- clean W(110) + 1.2 O/nm², recoil ejection of O from the surface, oxygen at the very top of the slab, attached through 3 O–W bonds, recoiling perpendicularly outward, 0 K, 0.85 nm² cell: r²SCAN mean length of its O-W bonds to the surface (before the kick) 2.05 Å, q_Bader of the kicked O (before the kick) -1.07 e, mean Bader charge on the bonded W neighbors before the kick 0.27 e